## Nb₂CGa MAX phase [#194]
LDA results
DOS within ~0.2 eV of EF: 0.443 states/eV per atom

## Al₂NP [#160], +2% uniaxial strain along [1-100], other dimensions held
PBEsol results
strain energy: 2.883 meV atom⁻¹
axial stress under uniaxial loading (tensile positive): 3.383 GPa

## NbWMo₂Se₈ [#25], +1.5% biaxial strain in the (010) plane
PBE+D3(BJ) results
strain energy: 5.613 meV atom⁻¹
average of the two in-plane principal stresses (tension taken as positive): 3.081 GPa

## Ag₃Cu₃Sn₂ [#6], +2% biaxial strain in the (100) plane
PBE results
calculated bandgap: 0.00 eV

## HfZrO4 [R-3m]
rSCAN results
formation energy from the elements: -3.82 eV/atom

## Sn₃GeO₈ [#71]
PBEsol results
orientationally averaged effective hole mass (harmonic average): 1.371 m₀

## Cu [Fm-3m]
WC results
DOS within ~0.2 eV of EF: 0.296 states/eV per atom
mean Fermi velocity ⟨vF⟩: 10.92 10⁵ m/s

## In [#220], -3% biaxial strain in the (001) plane
PBEsol results
DOS within ~0.2 eV of EF: 0.487 states/eV per atom
average of the two in-plane principal stresses (tension taken as positive): -0.843 GPa

## HgZn₃S₂Se₂ [#8], -1.5% uniaxial strain along [100]
r2SCAN results
cell parameter a: 26.64 angstrom
lattice constant b: 3.987 angstrom
unit cell dimension c: 6.986 angstrom
crystal density: 5.715 g/cm3
⟨dNN⟩: 2.391 angstrom
shortest Hg–neighbor distance in the first coordination shell: 2.515 angstrom

## Pb₅Si₃C₂ [#8]
r2SCAN results
average volume per atom: 23.7 A^3/atom

## Ga₂PAs [#166]
PBEsol results
DOS within ~0.2 eV of EF: 0.454 states/eV per atom
mean Fermi velocity ⟨vF⟩: 8.384 10⁵ m/s
ħω_p (directional average): 7.856 eV
Drude plasma frequency for light polarized in the basal plane: 7.843 eV
c-axis Drude plasma frequency: 7.881 eV
(ρλ)_avg over directions: 8.359 10⁻¹⁶ Ω m²

## MoWO₆ [#99]
GLLB-SC results
remark: doubtful
orientationally averaged effective hole mass (harmonic average): 1.706 m₀

## RbBiO₃ [#221], -1.6% uniaxial strain along [110]
PET-OMat-S (machine-learned potential) results
average volume per atom: 16.2 A^3/atom

## InI, nanosheet
HSE06@PBE results
E_vac − E_CBM: 2.48 eV

## LaYO3 [P3m1], -1.2% biaxial strain in the (0001) plane
TPSS results
electron band mass: 1.05 m₀

## CsCrFe₄O₇ [#36]
PBE+U results
maximum local spin moment: 4.160 μ_B